Calculated properties

At the r²SCAN on HSE06 geometries level, Ir incorporated on the Ti sublattice (IrTi) in tetragonal strontium titanate (I4/mcm) (charge +1, spin 1, about C1 symmetry, nucleus: Ir with 6 O at 1.88 to 1.98 Å, part of the defect and with the most spin) (remark: some of the distortion may be the host's own) shows a N↑ − N↓ in the atom's Voronoi cell of 1.078 electrons. According to r²SCAN on HSE06 geometries, Pb incorporated on the Hf sublattice (PbHf) in monoclinic hafnium oxide (P2_1/c) (charge +1, spin 1/2, about C1 symmetry, nucleus: O with 3 Hf at 2.04 to 2.16 Å, 2.66 Å from the atom with the most spin) (remark: in a test radical the isotropic part was over 25% off the all-electron value) has an a_iso(¹⁷O) of -14.9 MHz and a ¹⁷O anisotropic hfi parameter (A∥ − a)/2 of -14.8 MHz. At the optB88-vdW//rev-vdW-DF2 level, Al(N(CH3)2)2 adsorbed on Al/Cu-terminated η2-CuAl(001) (axes b < c < a) (remark: the same calculation in rev-vdW-DF2 missed its lab check) shows a formation energy taking Al(s), CH4(g), NH3(g) and H2(g) as the reference states of 0.58 eV. At the optB86b-vdW level, a bilayer of ZrSSe (S-Zr-Se from the bottom) on PtSe2 sliding from AbC AbC to AbC BcA stacking (sites lettered from the bottom, anions in capitals, strained to a common lattice) (remark: not checked against measurements; sensitive to the choice of valence shells) shows an interlayer binding energy (AbC AbC stacking) of 22.92 meV Å⁻², a sliding activation energy out of AbC AbC stacking of 32.17 meV per unit cell, a sliding barrier per area out of AbC AbC stacking of 2.701 meV Å⁻², a barrier for layer sliding away from the AbC BcA registry of 7.37 meV per unit cell and a peak interlayer shear stress out of AbC AbC stacking of 549 MPa. According to HSE06 hybrid DFT, Al on Hf's site next to N on O's site in HfZrO4 (Pc) (polar orthorhombic phase, Hf and Zr in alternate (001) planes, charge +1, spin 1/2, on the O site with 2 Hf and 1 Zr at a mean 2.11 Å, about C1 symmetry, nucleus: Zr with 7 O at 2.04 to 2.30 Å, 3.08 Å from the atom with the most spin) has a quadrupolar coupling constant of ⁹¹Zr of -41.7 MHz, an EFG asymmetry parameter η of 0.39, a N↑ − N↓ in the atom's Voronoi cell of 0.009 electrons, a s-orbital spin population in the atom's PAW sphere of 0.003 electrons, a site-projected net spin of p character (PAW sphere) of 0.001 electrons and a d-orbital spin population in the atom's PAW sphere of 0.005 electrons. At the r2SCAN meta-GGA level, a Ga atom (bonded to 4 O; 3.18 Å from the defect) at interstitial H (charge -1; as H on metal; nearest metals Ga at 1.7 Å, Ga at 1.8 Å, Ga at 2.6 Å, Ga at 2.9 Å and Ga at 3.2 Å) in amorphous Ga2O3 (a-Ga2O3) (remark: such values missed their lab check; a learned potential made the glass; usually not the lowest form at this charge) shows a gallium-71 quadrupolar coupling C_Q of -23.8 MHz and an EFG asymmetry parameter η of 0.89. At the r²SCAN+rVV10 on r²SCAN geometries level, one impact of a neutral 5 eV F atom on bare Si(100), with buckled dimers (p(2×2)) (incident along the normal, on a line that passes 1.79 Å from Si at the top and 0.84 Å from Si 1.4 Å below the top, slab at 0 K) (remark: not checked against measurements; one trajectory, not a mean; too near zero to tell its sign) shows a residual energy change of the relaxed slab with the F and everything it emitted, at rest, versus the pristine slab and the isolated projectile of -0.73 eV. According to binary-encounter-Bethe (BEB) theory on G0W0 levels//ωB97X-D3(BJ), gaseous Ni(Me-amd)2 (name: bis(N,N'-dimethylacetamidinato)nickel) (remark: not checked against measurements) has a σ_ion (total, electron impact, 8 eV) of 0.283 Å², a σ_ion (total, electron impact, 10 eV) of 1.36 Å², a σ_ion (total, electron impact, 12 eV) of 2.95 Å², a σ_ion (total, electron impact, 15 eV) of 6.23 Å², a σ_ion (total, electron impact, 20 eV) of 13.8 Å² and a σ_ion (total, electron impact, 30 eV) of 24.9 Å². At the r2SCAN meta-GGA level, C at an interstitial site (C_i) in tetragonal zirconia shows a net atomic charge of C from Bader analysis, defect charge state -2 of -0.94 e. According to rev-vdW-DF2, the reaction Ir(C2H4)2(Cp)* → Ir(C2H4)(Cp)* + C2H4* on Ir(100) (remark: this method puts whole depositions too far uphill; an adsorbate's ring lies on the surface, and has nearly left its metal) has an energy change of the surface reaction, each species adsorbed on its own of -3.67 eV. At the RPBE//rev-vdW-DF2 level, NiCp(NO) adsorbed on Ni-terminated δ-Ni2Si(100) (axes b < a < c) precovered with 13.4 Si per nm² (1.05 nm² cell) (remark: the same calculation in rev-vdW-DF2 missed its lab check on clean surfaces; an adsorbed state may be short-lived; an adsorbate's ring lies on the surface, and has nearly left its metal; it binds differently on the clean surface) shows a weakening of adsorption relative to the clean surface (positive if weaker) of 0.11 eV. According to ωB97M-V//ωB97X-D3(BJ), the gas-phase protolysis TiCpCl3 + HBr → TiCpBrCl2 + HCl (remark: this method missed its lab check on transition metals' reaction enthalpies) has a H(products) − H(reactants) at 298 K of -1.0 kJ/mol, a ΔG of reaction at 100 °C and 1 bar of 1.3 kJ/mol, a ΔG of reaction at 200 °C and 1 bar of 2.0 kJ/mol, a ΔG of reaction at 300 °C and 1 bar of 2.8 kJ/mol and a ΔG of reaction at 400 °C and 1 bar of 3.6 kJ/mol.